compound, symmetry, functional, remark, result
cubic LaMg(100)/PbFCl-type NdOCl(001) interface, -, r²SCAN+rVV10 with HSE06 band edges, this method failed a lab check: a barrier's change between two metals on one substrate; 4f levels left out, electron Schottky barrier 1.09 eV; hole Schottky barrier 4.85 eV
monoclinic Y₂GeO₅(101̄) deposited on monoclinic Ga₂O₃(100), -, r²SCAN+rVV10 with HSE06 band edges, -, valence band offset ΔEv (positive if lower in Ga₂O₃) 0.122 eV; conduction band offset ΔEc (positive if lower in Ga₂O₃) 1.82 eV
cubic Bi₄Si₃O₁₂(110) deposited on cubic PbSe(110), -, r²SCAN+rVV10 with HSE06 band edges, -, valence band offset ΔEv (positive if lower in PbSe) -2.56 eV; conduction band offset ΔEc (positive if lower in PbSe) 1.96 eV
Nb₂Zr₂C₃, C2/m, DFT-r2SCAN, -, shear modulus 141 GPa; E 344 GPa
Ni₁₆MgY₂ (011̄2) surface, R3m, DFT-r2SCAN, -, surface energy per unit area 2.0 J/m2
P63/mmc NbSe2(0001) on Pnnm FeAs2(001), -, r²SCAN+rVV10 with HSE06 band edges, this method failed a lab check: a barrier's change between two metals on one substrate, electron Schottky barrier 0.619 eV; hole Schottky barrier 0.705 eV
cubic DyH₂(110)/tetragonal InGaSb₂(112) [zincblende (110)] interface, -, r²SCAN+rVV10 with HSE06 band edges, this method failed a lab check: a barrier's change between two metals on one substrate; 4f levels left out, electron Schottky barrier -0.258 eV; hole Schottky barrier 0.371 eV
Mn₅Y₁₂C₁₅, P6̄2m, DFT-r2SCAN, -, ΔEf -0.4 eV/atom
"perovskite KMgH₃(110) deposited on cubic NaCl(100), fit 2", -, r²SCAN+rVV10 with HSE06 band edges, -, valence band offset ΔEv (positive if lower in NaCl) 1.90 eV; conduction band offset ΔEc (positive if lower in NaCl) -1.17 eV
hexagonal WC(101̄0)/tetragonal BaHI(001) interface, -, r²SCAN+rVV10 with HSE06 band edges, this method failed a lab check: a barrier's change between two metals on one substrate, electron Schottky barrier 2.48 eV; hole Schottky barrier 1.02 eV
Ga₂AsSb(110)/MoSi₂ interface, -, r²SCAN with HSE06 band edges, this method failed a lab check: a barrier's change between two contacts on one III–V crystal; this method failed a lab check: a barrier's change between two nitrides or other such compounds on Si or Ge, electron Schottky barrier 0.0856 eV; hole Schottky barrier 0.326 eV
antiperovskite Sr₃BiN(100) deposited on orthorhombic Bi₂TeO₆(010), -, r²SCAN+rVV10 with HSE06 band edges, -, valence band offset ΔEv (positive if lower in Bi₂TeO₆) 2.59 eV; conduction band offset ΔEc (positive if lower in Bi₂TeO₆) 0.347 eV
P4/mbm YB4(001) on R-3m AgScO2(01-12), -, r²SCAN+rVV10, -, minimum distance across the interface d_min 2.20 Å; interface dipole potential step ΔV -0.587 eV
orthorhombic BaPd(010)/cubic BAs(110) interface, -, r²SCAN+rVV10 with HSE06 band edges, this method failed a lab check: a barrier's change between two metals on one substrate, electron Schottky barrier 1.01 eV; hole Schottky barrier 0.741 eV
cubic RuAl(100)/orthorhombic LaOS(201), -, r²SCAN+rVV10, -, minimum distance across the interface d_min 2.06 Å; interface dipole potential step ΔV 1.60 eV
I4/mmm Na2HgO2(110) on F-43m CdTe(110), -, r²SCAN+rVV10 with HSE06 band edges, -, valence band offset ΔEv (positive if lower in CdTe) -1.25 eV; conduction band offset ΔEc (positive if lower in CdTe) 0.247 eV